Computed values

[r2SCAN+rVV10] amorphous C78H16Si6 (mass density 2.163 g cm⁻³) (remark: a learned potential made the glass): harmonic specific heat at 500 K = 1.32 J/g·K, harmonic specific heat at 600 K = 1.49 J/g·K
[DFT (r2SCAN)] amorphous Co64Fe19B17 (remark: a learned potential made the glass; some cells are partly ordered): harmonic specific heat at 100 K = 0.229 J/g·K, harmonic specific heat at 150 K = 0.323 J/g·K, harmonic specific heat at 200 K = 0.378 J/g·K, harmonic specific heat at 250 K = 0.412 J/g·K, harmonic specific heat at room temperature = 0.434 J/g·K, harmonic specific heat at 400 K = 0.459 J/g·K
[r2SCAN+rVV10] amorphous Sb38Ge19Ag13Te30 (remark: a learned potential made the glass): harmonic specific heat at 500 K = 0.220 J/g·K, harmonic specific heat at 600 K = 0.221 J/g·K
[r2SCAN+rVV10] amorphous Zr29Ti28Sr23Si20 oxide (remark: a learned potential made the glass): harmonic specific heat at 500 K = 0.641 J/g·K, harmonic specific heat at 600 K = 0.666 J/g·K